PbZn4S4Te [Imm2] was studied in LDA (remark: doubtful: it includes the strain energy of another functional's geometry), where its heat of formation equals -0.60 eV atom⁻¹.

MgWN2 [P63/mmc] was studied in RPA@PBEsol (remark: doubtful: it includes the strain energy of another functional's geometry), where its heat of formation equals -0.96 eV atom⁻¹.

Mg3CdZn2Te6 [Cm] was studied in HSE06, where its avg. NN distance at the Te site (4 neighbors) equals 2.760 Å.

Sc2O3 [Pbca] (+2.4% biaxial strain in the (100) plane) was studied in r2SCAN (remark: doubtful), where its harmonic mean of the directional hole effective masses equals 1.448 m_e.

Within N12, CaRhCoP2 [I-4m2] (under biaxial strain of -0.75% in the (100) plane) is found to have a DOS within ~0.2 eV of EF of 0.635 states/eV per atom, a spin polarisation in the vicinity of the Fermi level of 8.61 % and a maximum atom-resolved spin moment of 0.434 μ_B.

Within r2SCAN, CoNiCu4Al4 [Cm] (4.5 GPa) is found to have a volume per atom of 12.6 Å³/atom.

Within HSE06, CsRbCa2P2 [P4mm] is found to have an effective mass of electrons of 0.27 m_e.

Pb4H8N2S2 [C2/c] was studied in rVV10, where its computed energy gap equals 1.75 eV.